First-principles data

compound & space group & system & theory & remark & enthalpy of formation [eV per atom] & measured \\
\hline
rutile SnO2 & P42/mnm, #136 & - & DFT-r2SCAN & doubtful: it includes the strain energy of another functional's geometry & -1.95 & formation enthalpy -580.7 kJ/mol (tetragonal, 298 K) \\
ScTaPb3Ge & C2, #5 & - & PET-OMAD-S (machine-learned potential) & - & 0.08 & - \\
ZrTiS2 & P4mm & - & DFT-PBEsol & - & -1.50 & - \\
W3SSe5 & - & 2D sheet & DFT-PBEsol & doubtful: it includes the strain energy of another functional's geometry & -0.63 & - \\
ordered In0.2Ga0.4Al0.4As0.4P0.6 & Cm, #8 & - & PBE+D3 & doubtful: it includes the strain energy of another functional's geometry & -0.43 & - \\
ordered Mg0.2Zn0.8O & Imm2, #44 & - & DFT-PBEsol & - & -1.71 & - \\
zircon-type ScAsO4 & - & - & DFT-PBEsol & - & -2.32 & - \\
ordered SnS0.5Se0.5 & P21/m, #11 & - & rev-vdW-DF2 & - & -0.54 & - \\
NbSSe & P-3m1, #164 & - & PET-OMat-S (machine-learned potential) & doubtful: it includes the strain energy of another functional's geometry & -0.91 & - \\
ordered PtSi0.25Ge0.75 & I4mm, #107 & - & DFT (LDA) & doubtful: it includes the strain energy of another functional's geometry & -0.47 & - \\
FeMo2Ni2 & C2/m, #12 & - & DFT (LDA) & not the ground state; doubtful: it includes the strain energy of another functional's geometry & 0.01 & - \\
In2GaN3 & P3m1, #156 & - & DFT-PBE & doubtful: it includes the strain energy of another functional's geometry & 0.01 & - \\